DFT results

CaYNi4Sn2 in P-6m2
functional: r2SCAN meta-GGA
EFG tensor eigenvalue Vzz for Ca: -2.87 ×10²¹ V/m²
EFG asymmetry parameter η at the Ca site: 0.00
magnitude of the Ca quadrupole coupling constant: 2.83 MHz
highest nuclear quadrupole resonance frequency of calcium: 0.607 MHz
EFG tensor eigenvalue Vzz for Y: -6.14 ×10²¹ V/m²
EFG asymmetry parameter η at the Y site: 0.00

Na3NpV2Se6 in C2/m
functional: r2SCAN meta-GGA
⟨V_Bader⟩(Na): 9.5 Å³
⟨V_Bader⟩(Np): 20.1 Å³
⟨V_Bader⟩(V): 11.6 Å³
⟨V_Bader⟩(Se): 33.6 Å³

Ti2Mn in I4/mcm
functional: r2SCAN meta-GGA
formation energy per atom: 0.02 eV/atom

Fe6Al2B in Fm-3m
functional: r2SCAN meta-GGA
formation energy per atom: -0.08 eV/atom

Ti3PtGa2 in P4/mmm
functional: r2SCAN meta-GGA
G-modulus: 86.9 GPa
Young modulus: 218 GPa
Poisson's coefficient ν: 0.25
crystal density: 8.54 g/cm³
bulk modulus: 146 GPa
universal elastic anisotropy (AU): 0.57

SrGaF5 in C2/c
functional: r2SCAN shifted to the HSE06 gap
refractive index n (λ → ∞): 1.41
ion-clamped dielectric constant: 1.98
refractive index at 589 nm: 1.41
static electronic birefringence: 0.002
optical anisotropy Δn (589 nm): 0.002
Abbe number Vd: 100

aluminate sodalite Ca4Al6O12Te
functional: r2SCAN meta-GGA
Te 5p electron count per atom (filled states): 5.3
VBM-referenced center of mass of the occupied Te 5p partial DOS: -0.06 eV

LaZn2Al in Amm2
functional: r2SCAN meta-GGA
R(450 nm): 64 %
R(550 nm): 64 %
R(633 nm): 63 %
R(650 nm): 62 %

Pt8Zn2Ge in C2/m
functional: r2SCAN meta-GGA
average partial charge on platinum by Bader partitioning: -0.29 e
average partial charge on zinc by Bader partitioning: 0.74 e
average partial charge on germanium by Bader partitioning: 0.80 e

Pt2AuZn3 in P4/mmm
functional: r2SCAN meta-GGA
R(450 nm): 49 %
R(550 nm): 59 %
R(633 nm): 70 %
R(650 nm): 72 %

BaAgScS3 in P2_1/m
functional: HSE06 hybrid DFT
calculated Eg^dir: 1.79 eV
bandgap calculated with spin–orbit coupling (SOC): 1.65 eV

YNiCu in Pmma
functional: r2SCAN meta-GGA
ε″ (interband, 0.5 eV): 74
ε″ (interband, 0.75 eV): 52
ε″ (interband, 1 eV): 32
ε″ (interband, 1.25 eV): 24
ε″ (interband, 1.5 eV): 24
ε″ (interband, 2 eV): 20